Simulation summary

Ta<sub>2</sub>Pt<sub>3</sub>S<sub>8</sub> (Pbam), (110) slab by r2SCAN+rVV10 -> E<sub>vac</sub> − E<sub>VBM</sub> 5.58 eV
Ga<sub>3</sub>AsTeSe<sub>2</sub> (Cm), (010) slab by r2SCAN+rVV10 -> E<sub>vac</sub> − E<sub>VBM</sub> 5.15 eV
NiSO4 (Cmcm), (112) surface by r2SCAN+U+rVV10 -> E<sub>vac</sub> − E<sub>VBM</sub> 7.87 eV
ScB<sub>3</sub>O<sub>6</sub> (Ibam), (010) slab by r2SCAN -> E<sub>vac</sub> − E<sub>VBM</sub> 7.75 eV
BaGa<sub>2</sub>Se<sub>4</sub> (Cccm), (011) slab by r2SCAN -> E<sub>vac</sub> − E<sub>VBM</sub> 6.12 eV
La2InO2 (I4/mmm), (103) surface by r2SCAN -> E<sub>vac</sub> − E<sub>VBM</sub> 2.92 eV
ordered Ga<sub>0.75</sub>Al<sub>0.25</sub>P (I-42m), (102) slab by r2SCAN -> E<sub>vac</sub> − E<sub>VBM</sub> 5.67 eV
Bi<sub>2</sub>W<sub>3</sub>O<sub>10</sub>(TeO<sub>3</sub>)<sub>2</sub> (C2/c), (10-1) slab by r2SCAN -> E<sub>vac</sub> − E<sub>VBM</sub> 6.91 eV
AgCdInPo<sub>3</sub> (Cm), (010) slab by r2SCAN -> E<sub>vac</sub> − E<sub>VBM</sub> 4.94 eV
zinc orthotitanate (Pnma), (210) slab by r2SCAN -> E<sub>vac</sub> − E<sub>VBM</sub> 7.38 eV
Rb2TaNiSe4 (C2/c), (001) surface by r2SCAN+rVV10 -> E<sub>vac</sub> − E<sub>VBM</sub> 3.88 eV
Cr<sub>2</sub>SiO<sub>8</sub> (P-3), (0001) slab, nonmagnetic calculation by r2SCAN+rVV10 -> E<sub>vac</sub> − E<sub>VBM</sub> 8.90 eV
MgHfBr<sub>6</sub> (R-3), (10-11) slab by r2SCAN+rVV10 -> E<sub>vac</sub> − E<sub>VBM</sub> 7.31 eV
CdBe<sub>2</sub>Se<sub>3</sub> (Fdd2), (100) slab by r2SCAN -> E<sub>vac</sub> − E<sub>VBM</sub> 6.14 eV
Hg<sub>8</sub>Zn<sub>7</sub>TiO<sub>16</sub> (C2/m), (11-20) slab by r2SCAN -> E<sub>vac</sub> − E<sub>VBM</sub> 4.55 eV
GdCuO2 (R-3m), (01-12) surface by r2SCAN+U -> E<sub>vac</sub> − E<sub>VBM</sub> 4.99 eV
MgC2 (P42/mnm), (001) surface by r2SCAN+rVV10 -> E<sub>vac</sub> − E<sub>VBM</sub> 6.39 eV
SrGeTeO<sub>6</sub> (P312), (2-1-12) slab by r2SCAN+rVV10 -> E<sub>vac</sub> − E<sub>VBM</sub> 6.65 eV
LiBaSb (P6<sub>3</sub>/mmc), (10-12) slab by r2SCAN -> E<sub>vac</sub> − E<sub>VBM</sub> 3.45 eV
alpha-magnesium hydride (P4<sub>2</sub>/mnm), (110) slab by r2SCAN -> E<sub>vac</sub> − E<sub>VBM</sub> 6.24 eV
K<sub>3</sub>Ni<sub>2</sub>O<sub>4</sub> (Cmcm), (10-1) slab by r2SCAN+U+rVV10 -> E<sub>vac</sub> − E<sub>VBM</sub> 2.10 eV
Ba<sub>3</sub>Mo<sub>2</sub>O<sub>9</sub> (R-3c), (01-12) slab by r2SCAN -> E<sub>vac</sub> − E<sub>VBM</sub> 6.15 eV
hexagonal potassium bismuthide (P6<sub>3</sub>/mmc), (0001) slab by r2SCAN+rVV10 -> E<sub>vac</sub> − E<sub>VBM</sub> 2.45 eV
takedaite (calcium orthoborate), (0001) slab by r2SCAN -> E<sub>vac</sub> − E<sub>VBM</sub> 5.45 eV